Computed values

reaction Ti(CH3)2Cp2(g) + (CH3)2NNH2(g) → TiN(s) + 2 CpH(g) + CH3NCH2(g) + CH3(g) + CH4(g); r2SCAN+rVV10//rev-vdW-DF2 (remark: this method missed its lab check, putting depositions too far uphill); electronic energy of reaction -0.20 eV; thermodynamic driving force as ΔG of reaction at 200 °C, each gas at 1 bar -2.76 eV; thermodynamic driving force as ΔG of reaction at 300 °C, each gas at 1 bar -3.21 eV; thermodynamic driving force as ΔG of reaction at 400 °C, each gas at 1 bar -3.66 eV
the reaction 5 TiF4(g) + 112/9 SiCl4(g) + 16 H2(g) → Ti5Si3(s) + 80/9 SiCl2F2(g) + 5/9 SiF4(g) + 32 HCl(g); optB88-vdW//rev-vdW-DF2 (remark: this method missed its lab check, putting depositions too far uphill); electronic energy of reaction 23.09 eV; thermodynamic driving force as ΔG of reaction at 200 °C, each gas at 1 bar 16.84 eV; thermodynamic driving force as ΔG of reaction at 300 °C, each gas at 1 bar 15.49 eV; thermodynamic driving force as ΔG of reaction at 400 °C, each gas at 1 bar 14.15 eV
reaction Cu(hfac)2(g) + 2 Zn(C2H5)2(g) → Cu(s) + 2 Zn(C2H5)(hfac)(g) + C2H4(g) + C2H6(g), hfac: hexafluoroacetylacetonate; rev-vdW-DF2 (remark: this method missed its lab check, putting depositions too far uphill); electronic energy of reaction -2.43 eV; thermodynamic driving force as ΔG of reaction at 200 °C, each gas at 1 bar -3.19 eV; thermodynamic driving force as ΔG of reaction at 300 °C, each gas at 1 bar -3.34 eV; thermodynamic driving force as ΔG of reaction at 400 °C, each gas at 1 bar -3.50 eV
the reaction Ni(CH2CHCH2)2(g) + 14/15 Si3H8(g) → NiSi2(s) + 4/5 SiH3CH2CHCH2(g) + 9/5 C2H4(g) + 29/15 H2(g); RPBE//rev-vdW-DF2 (remark: this method missed its lab check, putting depositions too far uphill); electronic energy of reaction -1.84 eV; thermodynamic driving force as ΔG of reaction at 200 °C, each gas at 1 bar -3.31 eV; thermodynamic driving force as ΔG of reaction at 300 °C, each gas at 1 bar -3.61 eV; thermodynamic driving force as ΔG of reaction at 400 °C, each gas at 1 bar -3.91 eV
reaction Zr(CH3O)(MeCp)2(CH3)(g) + 11/4 [Al(CH3)2Cl]2(g) → ZrAl3(s) + 2/3 Al(CH3)3(g) + 11/6 AlCl3(g) + 11/3 cyclo[C(CH2)CHCHCHCH](g) + CO(g) + 25/2 H2(g); optB88-vdW//rev-vdW-DF2 (remark: this method missed its lab check, putting depositions too far uphill); electronic energy of reaction 17.46 eV; thermodynamic driving force as ΔG of reaction at 200 °C, each gas at 1 bar 5.90 eV; thermodynamic driving force as ΔG of reaction at 300 °C, each gas at 1 bar 4.01 eV; thermodynamic driving force as ΔG of reaction at 400 °C, each gas at 1 bar 2.11 eV
reaction Co(iPr-dad)2(g) + AlH(CH3)2(g) → CoAl(s) + 14/3 CH3CCH(g) + 4 HCN(g) + 49/6 H2(g), iPr-dad: 1,4-diisopropyl-1,4-diazabutadiene; RPBE//rev-vdW-DF2 (remark: this method missed its lab check, putting depositions too far uphill); electronic energy of reaction 13.43 eV; thermodynamic driving force as ΔG of reaction at 200 °C, each gas at 1 bar 0.88 eV; thermodynamic driving force as ΔG of reaction at 300 °C, each gas at 1 bar -1.27 eV; thermodynamic driving force as ΔG of reaction at 400 °C, each gas at 1 bar -3.43 eV
reaction Rh(EtCp)(CO)2(g) + 0.1786 CH3CH2OH(g) → Rh(s) + 5/7 cyclo[C(CHCH3)CHCHCHCH](g) + 2.179 CH2CO(g); RPBE//rev-vdW-DF2 (remark: this method missed its lab check, putting depositions too far uphill); electronic energy of reaction 2.64 eV; thermodynamic driving force as ΔG of reaction at 200 °C, each gas at 1 bar 1.06 eV; thermodynamic driving force as ΔG of reaction at 300 °C, each gas at 1 bar 0.78 eV; thermodynamic driving force as ΔG of reaction at 400 °C, each gas at 1 bar 0.50 eV
reaction Pt(CH3)2(cod)(g) + 10 (CH3)2NNH2(g) → Pt(s) + 10 CH3NCH2(g) + 10 HCN(g) + 19 H2(g), cod: 1,5-cyclooctadiene; optB88-vdW//rev-vdW-DF2 (remark: this method missed its lab check, putting depositions too far uphill); electronic energy of reaction 17.81 eV; thermodynamic driving force as ΔG of reaction at 200 °C, each gas at 1 bar -6.82 eV; thermodynamic driving force as ΔG of reaction at 300 °C, each gas at 1 bar -10.85 eV; thermodynamic driving force as ΔG of reaction at 400 °C, each gas at 1 bar -14.93 eV